A C atom (in C8H24GeO2SbSi2; bonded to 3 H and Si; one of 6 alike) of the adsorbed product of the step O-Ge(OMe)3* + Sb(SiMe3)3 → O-Ge(OMe)2(Sb(SiMe3)2)* + SiMe3(OMe) (earlier: Ge(OMe)4 binds at O-H and loses OMe as MeOH) on α-cristobalite SiO2(101) with 4.9 single silanols per nm² (coverage 0.61 per nm²) was studied in r²SCAN ΔSCF on r²SCAN+rVV10 geometries (remark: its lab check passed, but had no case like this; the product may have lower forms; less sure, as electrons probably drifted into a level that the hole pulls down), where its binding energy Eb of the carbon 1s level with respect to the vacuum level of the surface without adsorbates (calibrated to one measured line) equals 289.68 eV.
A C atom (in C5H5Ni; bonded to H and 2 C; one of 3 alike) of the adsorbed product of the step N-H* + NiCp2 → N-Ni(C5H5)* + CpH on β-Si3N4(0001) (6.0 NH2/nm², 6.0 NH/nm²) (coverage = 0.67/nm2) was studied in r²SCAN ΔSCF on r²SCAN+rVV10 geometries (remark: its lab check passed, but had no case like this; the product may have lower forms), where its binding energy Eb of the carbon 1s level with respect to the vacuum level of the surface without adsorbates (calibrated to one measured line) equals 287.09 eV.
Within HSE06 ΔSCF on r²SCAN+rVV10 geometries, a C atom (bonded to 3 H and C; C-C 1.54 Å) of intact adsorbed ZnEt2 on fluorinated (001) surface of monoclinic HfO2 with a bridging F coverage of 7.6 nm⁻² (coverage = 0.95/nm2) (remark: its lab check passed, but had no case like this; one of several forms of this termination; the surface is metastable, as it has a lower form) is found to have a binding energy Eb of the carbon 1s level with respect to the vacuum level of the surface without adsorbates (calibrated to one measured line) of 289.94 eV.